DFT results

Task: estimate the PBEsol on HSE06 geometries result for Al_Hf-Ti_Hf in ferroelectric orthorhombic hafnium oxide (charge 0, spin 1/2, about C1 symmetry, nucleus: Hf with 7 O at 2.05 to 2.29 Å, 3.57 Å from the atom with the most spin) (remark: a lower, rearranged state exists; the electron may be partly the host's own; the isotropic part lacks core polarization).
Answer: isotropic ¹⁷⁷Hf hyperfine coupling a -9.30 MHz and axial ¹⁷⁷Hf hyperfine coupling b (A∥ = a + 2b) 0.37 MHz

Q: What does r²SCAN+rVV10 give for the reaction Zr(dmae)2* + 2 F* → Zr vacancy + ZrF2(dmae)2(g) (dmae = 2-dimethylaminoethoxide) at a top Zr atom (originally bonded to 6 F; already out on the surface, 6.4 Å from its lattice site) on fluorinated monoclinic ZrO2(-111), with 18.0 F per nm² (in a rebuilt form of the surface, 1.33 nm² cell) (remark: not checked against measurements; includes a rearrangement of the surface; the surface has many rebuilt forms, and lower ones may exist; the surface is metastable, as it has a lower form)?
A: The desorption energy of the etch product is 4.07 eV.

Task: estimate the r²SCAN+rVV10 on rescaled rev-vdW-DF2 geometries result for Ni in place of one Mo atom 0.7 Å below the Mo(111) surface (remark: the same calculation in rev-vdW-DF2 missed its lab check on pure metals).
Answer: substitution energy (Ni taken from ferromagnetic solid Ni, Mo returned to solid Mo) 0.03 eV and segregation energy (from the like site 5.2 Å deep, negative if this site is favored) -1.16 eV

Task: estimate the RPBE//rev-vdW-DF2 result for CHCHC* dissociation into CHC* and CH* on O-precovered Ir(211) (5.5 O/nm²) (slab cell with a surface area of 1.09 nm²).
Answer: activation barrier from the adsorbed reactant 1.52 eV, reverse activation barrier from the separately adsorbed products 2.04 eV and energy of the transition state less that on the clean surface, both relative to the gas 0.73 eV

Q: What does DFT-r2SCAN give for an O atom (bonded to 1 In and 3 Zn; 3.02 Å from the defect) at an O vacancy holding two H (charge 0; as two H on metals; the missing O was bonded to 1 In and 2 Zn; nearest metals Zn at 2.0 Å, In at 2.1 Å, Zn at 2.3 Å, In at 3.4 Å and In at 3.4 Å) in amorphous In-Zn-O with In:Zn = 2:1 (remark: not checked against measurements; a learned potential made the glass; with the core hole its sign may differ)?
A: The initial-state O 1s binding-energy shift (relative to its element's mean in the defect-free film) is -0.45 eV and the initial-state O 1s binding-energy shift (relative to the same atom without the defect) is -0.15 eV.

Task: estimate the r²SCAN molecular dynamics result for the recoil ejection of Cl from the surface of initially clean Al(100) surface with Cl at a coverage of 0.8 × 10¹⁴ cm⁻² (one trajectory with 3.972 eV imparted along the outward normal to the topmost atom, Cl, held to the surface by 2 Cl-Al bonds, 1.27 nm² surface cell at 0 K) (remark: the fragment may still share charge with the slab where its flight was stopped).
Answer: kinetic energy of the Cl along the normal (at 12.98 fs) 3.37 eV, kinetic energy of the Cl along the normal (at 23.96 fs) 2.69 eV, kinetic energy of the Cl along the normal (at 39.03 fs) 1.96 eV, kinetic energy of the Cl along the normal (at 53.56 fs) 1.50 eV, kinetic energy of the Cl along the normal (at 73.72 fs) 1.11 eV and kinetic energy of the Cl along the normal (at 96.52 fs) 0.91 eV

Task: estimate the r²SCAN+rVV10 result for the etch step CHF3(g) → CHF2 (on 2 Zr) + F (on 1 Zr) (CHF3 breaking its C-F bond) on unpassivated ZrN(100) surface (1.36 nm² slab cell) (remark: its electronic state is in doubt).
Answer: zero-point correction to the activation barrier (from the adsorbed state) -0.10 eV, zero-point correction to the transition-state energy (relative to the separated reactants) -0.08 eV, zero-point correction to the adsorption energy before reaction 0.02 eV and zero-point correction to the reaction energy (from the separated reactants to the product) -0.07 eV

Task: estimate the r²SCAN+rVV10 result for the reaction Br* + H* → HBr(g) (recombinative desorption) at the two atoms of one dimer (Ge-Br and Sn-H) on otherwise hydrogen-terminated Ge(001) 2x1 surface (in-plane supercell area 2.56 nm²) (remark: this method missed its lab check on barriers; no saddle was found).
Answer: activation barrier 1.92 eV